Simulation summary

Within r2SCAN-D4//ωB97X-D3(BJ), the reactant complex of the gas-phase ligand exchange VOCl3 + Al(N(CH3)2)3 → VO(N(CH3)2)Cl2 + Al(N(CH3)2)2Cl (2S+1 = 1) (remark: not checked against measurements) is found to have a H − H(separated reactants) at 298 K of -79.1 kJ/mol. Within PBE0-D3(BJ)//ωB97X-D3(BJ), the product complex of the gas-phase ligand exchange ReCl5 + AlH(CH3)2 → ReHCl4 + Al(CH3)2Cl (triplet) (remark: not checked against measurements; strong spin-orbit coupling is left out) is found to have a H − H(separated reactants) at 298 K of -215.8 kJ/mol. the product complex of the gas-phase protolysis Mo(CH2CHCH2)Cp(CO)2 + CH3CH(CH3)OH → Mo(CH3CH(CH3)O)Cp(CO)2 + CH3CHCH2 (2S+1 = 1) was studied in PBE0-D3(BJ)//ωB97X-D3(BJ) (remark: not checked against measurements), where its H − H(separated reactants) at 298 K equals 16.6 kJ/mol. the product complex of the gas-phase ligand exchange GeH2(CH3)2 + Al(CH3)3 → GeH(CH3)3 + AlH(CH3)2 (singlet) was studied in r2SCAN-D4//ωB97X-D3(BJ) (remark: not checked against measurements), where its H − H(separated reactants) at 298 K equals -20.6 kJ/mol. the reactant complex of the gas-phase abstraction Ti(N(CH3)2)2Cl2 + H → Ti(CH3NCH2)(N(CH3)2)Cl2 + H2 (multiplicity: doublet) was studied in r2SCAN-D4//ωB97X-D3(BJ) (remark: not checked against measurements), where its H − H(separated reactants) at 298 K equals -1.7 kJ/mol. the pre-abstraction complex for Ti(CH3)Cl3 + NH2 → Ti(CH2)Cl3 + NH3 (gas phase) (multiplicity: doublet) was studied in r2SCAN-D4//ωB97X-D3(BJ) (remark: not checked against measurements), where its H − H(separated reactants) at 298 K equals -72.7 kJ/mol. Within r2SCAN-D4//ωB97X-D3(BJ), the reactant complex of the gas-phase protolysis TaH2Cp2F + HF → TaHCp2F2 + H2 (singlet) (remark: not checked against measurements) is found to have a H − H(separated reactants) at 298 K of -54.6 kJ/mol. the product complex of the gas-phase ligand exchange Rh(acac)(cod) + AlI3 → Rh(cod)I + Al(acac)I2 (singlet; acac: acetylacetonate, cod: 1,5-cyclooctadiene) was studied in PBE0-D3(BJ)//ωB97X-D3(BJ) (remark: not checked against measurements), where its H − H(separated reactants) at 298 K equals -232.6 kJ/mol. the product complex of the gas-phase ligand exchange MoO2(CH3)Cl + Al(CH3)3 → MoO2(CH3)2 + Al(CH3)2Cl (singlet) was studied in ωB97M-V//ωB97X-D3(BJ) (remark: not checked against measurements), where its H − H(separated reactants) at 298 K equals -157.9 kJ/mol. Within ωB97M-V//ωB97X-D3(BJ), the prereaction complex for gas-phase formation of NiH(GeH3)Cl2 from NiCl2 and GeH4 by oxidative addition (OA) (spin triplet) (remark: not checked against measurements) is found to have a H − H(separated reactants) at 298 K of -26.6 kJ/mol. the reactant complex of the gas-phase protolysis MoOCl4 + CH3CH2OH → MoO(CH3CH2O)Cl3 + HCl (singlet) was studied in PBE0-D3(BJ)//ωB97X-D3(BJ) (remark: not checked against measurements), where its H − H(separated reactants) at 298 K equals -63.1 kJ/mol. Within r2SCAN-D4//ωB97X-D3(BJ), the post-reaction complex of the gas-phase silylation V(N(CH3)2)4 + SiH4 → V(N(CH3)2)3(SiH3) + HN(CH3)2 (multiplicity: doublet) (remark: not checked against measurements) is found to have a H − H(separated reactants) at 298 K of 59.6 kJ/mol. Within ωB97M-V//ωB97X-D3(BJ), the complex of RhHCl2 with SiHCl3 formed when RhCl3 and SiH2Cl2 exchange ligands in the gas phase (2S+1 = 1) (remark: not checked against measurements; a ground state's spin is unsure) is found to have a H − H(separated reactants) at 298 K of -200.1 kJ/mol. Within PW6B95-D3(BJ)//ωB97X-D3(BJ), the complex of TiH2I2 with SiH3I formed when TiHI3 and SiH4 exchange ligands in the gas phase (2S+1 = 1) (remark: not checked against measurements) is found to have a H − H(separated reactants) at 298 K of 71.5 kJ/mol. the reactant adduct in the vapor-phase protolysis step Ta(OH)3Br2 + H2O → Ta(OH)4Br + HBr (2S+1 = 1) was studied in PW6B95-D3(BJ)//ωB97X-D3(BJ) (remark: not checked against measurements), where its H − H(separated reactants) at 298 K equals -60.3 kJ/mol. an intermediate of the gas-phase ligand exchange Ir(acac)(cod) + Al(CH3)3 → Ir(CH3)(cod) + Al(acac)(CH3)2 (singlet, with both the old and the new bonds; acac: acetylacetonate, cod: 1,5-cyclooctadiene) was studied in r2SCAN-D4//ωB97X-D3(BJ) (remark: not checked against measurements), where its H − H(separated reactants) at 298 K equals -93.6 kJ/mol. Within PBE0-D3(BJ)//ωB97X-D3(BJ), an intermediate of the gas-phase ligand exchange Pt(acac)2 + SiH(CH3)3 → PtH(acac) + Si(CH3)3(OC(CH3)(CHC(CH3)(O))) (singlet, whose only reacting bonds are the old Pt-O and the new Pt-H; acac: acetylacetonate) (remark: not checked against measurements) is found to have a H − H(separated reactants) at 298 K of -50.8 kJ/mol. Within PW6B95-D3(BJ)//ωB97X-D3(BJ), the complex of Ti(CH3)2I2 with Al(CH3)2I formed when Ti(CH3)I3 and Al(CH3)3 exchange ligands in the gas phase (2S+1 = 1) (remark: not checked against measurements) is found to have a H − H(separated reactants) at 298 K of -53.9 kJ/mol. the reactant complex of the gas-phase ligand exchange Ir(CH2CHCHCH2)Cp + AlCl3 → Ir(CH2CHCHCH2)Cl + AlCpCl2 (singlet) was studied in PBE0-D3(BJ)//ωB97X-D3(BJ) (remark: not checked against measurements), where its H − H(separated reactants) at 298 K equals -136.1 kJ/mol. Within PBE0-D3(BJ)//ωB97X-D3(BJ), the intermediate complex on the reactant side of the transition state for the gas-phase insertion NbCl5 + SiHCl → Nb(SiHCl2)Cl4 (2S+1 = 1) (remark: not checked against measurements) is found to have a H − H(separated reactants) at 298 K of -113.9 kJ/mol. the product complex of Al(N(CH3)2)3 + HBr → Al(N(CH3)2)2Br + HN(CH3)2 (gas-phase protolysis) (2S+1 = 1) was studied in PBE0-D3(BJ)//ωB97X-D3(BJ) (remark: not checked against measurements), where its H − H(separated reactants) at 298 K equals -211.7 kJ/mol. the product complex of the gas-phase ligand exchange WO2(C2H5)Cl + Zn(C2H5)2 → WO2(C2H5)2 + Zn(C2H5)Cl (singlet) was studied in PW6B95-D3(BJ)//ωB97X-D3(BJ) (remark: not checked against measurements), where its H − H(separated reactants) at 298 K equals -110.5 kJ/mol. Within PBE0-D3(BJ)//ωB97X-D3(BJ), the complex of Ni(C2H5)Cl with Al(C2H5)2Cl formed when NiCl2 and Al(C2H5)3 exchange ligands in the gas phase (spin triplet) (remark: not checked against measurements) is found to have a H − H(separated reactants) at 298 K of -176.4 kJ/mol. an intermediate formed when HfF4 undergoes gas-phase ligand exchange with In(CH3)3 to yield Hf(CH3)F3 and In(CH3)2F (spin multiplicity 1, containing both the breaking and the forming bonds) was studied in PBE0-D3(BJ)//ωB97X-D3(BJ) (remark: not checked against measurements), where its H − H(separated reactants) at 298 K equals -40.4 kJ/mol. Within PBE0-D3(BJ)//ωB97X-D3(BJ), the reactant complex of the gas-phase protolysis MoI4 + CH3CH(CH3)OH → Mo(CH3CH(CH3)O)I3 + HI (triplet) (remark: not checked against measurements) is found to have a H − H(separated reactants) at 298 K of -62.8 kJ/mol. Within PBE0-D3(BJ)//ωB97X-D3(BJ), the reactant complex of the gas-phase oxidative addition Rh(C2H4)Cp + H2S → RhH(C2H4)Cp(SH) (singlet) (remark: not checked against measurements) is found to have a H − H(separated reactants) at 298 K of -114.1 kJ/mol. the reactant complex of the gas-phase insertion MoCp2Cl2 + SiCl2 → Mo(SiCl3)Cp2Cl (2S+1 = 1) was studied in ωB97M-V//ωB97X-D3(BJ) (remark: not checked against measurements), where its H − H(separated reactants) at 298 K equals -86.6 kJ/mol. Within PW6B95-D3(BJ)//ωB97X-D3(BJ), the reactant complex of the gas-phase ligand exchange Ni(acac)2 + SiH(CH3)3 → NiH(acac) + Si(CH3)3(OC(CH3)(CHC(CH3)(O))) (triplet; acac: acetylacetonate) (remark: not checked against measurements; a ground state's spin is unsure) is found to have a H − H(separated reactants) at 298 K of -27.4 kJ/mol. Within PW6B95-D3(BJ)//ωB97X-D3(BJ), the reactant complex of the gas-phase ligand exchange Rh(acac)(cod) + AlCl3 → Rh(cod)Cl + Al(acac)Cl2 (singlet; acac: acetylacetonate, cod: 1,5-cyclooctadiene) (remark: not checked against measurements) is found to have a H − H(separated reactants) at 298 K of -148.1 kJ/mol. Within ωB97M-V//ωB97X-D3(BJ), the reactant complex of the gas-phase protolysis Co(tmeda)Cl2 + CH3CH(CH3)OH → Co(CH3CH(CH3)O)(tmeda)Cl + HCl (quartet; tmeda: tetramethylethylenediamine) (remark: not checked against measurements) is found to have a H − H(separated reactants) at 298 K of -56.1 kJ/mol. the intermediate complex on the reactant side of the transition state for the gas-phase insertion SiH(CH3)3 + GeH2 → CH3GeH2SiH(CH3)CH3 (2S+1 = 1) was studied in PBE0-D3(BJ)//ωB97X-D3(BJ) (remark: not checked against measurements), where its H − H(separated reactants) at 298 K equals -65.9 kJ/mol. an intermediate of the gas-phase ligand exchange Rh(EtCp)(CO)2 + AlCl3 → RhCl(CO)2 + Al(EtCp)Cl2 (spin multiplicity 1, containing both the breaking and the forming bonds) was studied in PBE0-D3(BJ)//ωB97X-D3(BJ) (remark: not checked against measurements), where its H − H(separated reactants) at 298 K equals -35.0 kJ/mol.